Simulation summary

r²SCAN gives S substituting for Ti at the coincidence interface of C54 TiSi2(001) with Ti-terminated TiN(111) (substituting for Ti 0.7 Å from the interface plane, one solute atom per 1.38 nm², matched at 7:19 surface cells, rotated by 4.2°, TiN strained by -3.1% and -3.6%, with a the shortest axis and c the longest) (remark: not checked against measurements; an idealized interface, with no sites tried inside the TiN; may not be fully relaxed; the host has moments that may be an artifact; the interface was relaxed in a higher electronic state) a segregation energy relative to a substitutional site in bulk TiSi2 (negative = favorable segregation) of -3.30 eV.

GGA-PBEsol predicts that Si substituting for Ti at the coincidence interface of C54 TiSi2(001) with bcc Ta(110) (one antisite atom per 1.18 nm², matched at 6:15 surface cells, rotated by 10.7°, Ta strained by 1.6% and 0.2%, with a the shortest axis and c the longest) (remark: not checked against measurements; an idealized interface, with no sites tried inside the Ta) has a solute binding energy at the most stable site relative to a substitutional site in bulk TiSi2, negative if bound of -3.10 eV.

GGA-PBEsol gives Cl substituting for Si at the coincidence interface of C54 TiSi2(001) with Si-terminated 3C-SiC(111) (one solute atom per 0.59 nm², matched at 3:7 surface cells, rotated by 10.7°, SiC strained by 1.6% and 1%, with a the shortest axis and c the longest) (remark: not checked against measurements; an idealized interface, with no sites tried inside the SiC) a solute binding energy at the most stable site relative to a substitutional site in bulk TiSi2, negative if bound of -1.05 eV.

r²SCAN predicts that As substituting for Si at the (011) twin boundary in C54 TiSi2 (substituting for Si 2.0 Å from the boundary plane, one solute atom per 1.13 nm², with a the shortest axis and c the longest) (remark: not checked against measurements) has a segregation energy relative to a substitutional site in bulk TiSi2 (negative = favorable segregation) of -0.01 eV.

r²SCAN gives As substituting for Si at the coherent interface of C54 TiSi2(001) with O-terminated α-quartz SiO2(0001) (substituting for Si 1.3 Å from the interface plane, one solute atom per 0.59 nm², matched at 1:1 surface cells, rotated by 0.1°, SiO2 strained by -2.9% and -3.4%, with a the shortest axis and c the longest) (remark: not checked against measurements; an idealized interface, with no sites tried inside the SiO2) a segregation energy relative to a substitutional site in bulk TiSi2 (negative = favorable segregation) of -0.07 eV.

RPBE gives Al substituting for Si at the coincidence interface of C54 TiSi2(001) with Ru(0001) (one solute atom per 0.79 nm², matched at 1:3 surface cells, rotated by 29.9°, Ru strained by 2% and 1.4%, with a the shortest axis and c the longest) (remark: not checked against measurements; an idealized interface, with no sites tried inside the Ru) a solute binding energy at the most stable site relative to a substitutional site in bulk TiSi2, negative if bound of -0.25 eV.

r²SCAN+rVV10 predicts that As substituting for Si at the coincidence interface of C54 TiSi2(001) with two sheets of graphene (substituting on the most compressed Si site, one solute atom per 0.59 nm², matched at 1:4 surface cells, rotated by 0.1°, graphene strained by -2.8% and -3.4%, with a the shortest axis and c the longest) (remark: not checked against measurements; an idealized interface, with no sites tried inside the graphene) has a segregation energy relative to a substitutional site in bulk TiSi2 (negative = favorable segregation) of 0.30 eV.

r²SCAN predicts that S substituting for Si at the metastable form of the coincidence interface of C54 TiSi2(001) with N-terminated wurtzite AlN(000-1) (one solute atom per 0.79 nm², matched at 4:9 surface cells, rotated by 0.1°, AlN strained by 2.5% and 1.9%, with a the shortest axis and c the longest) (remark: not checked against measurements; an idealized interface, with no sites tried inside the AlN; the clean interface may be only metastable; the solute relaxes over 1 Å off that site) has a solute binding energy at the most stable site relative to a substitutional site in bulk TiSi2, negative if bound of -0.61 eV.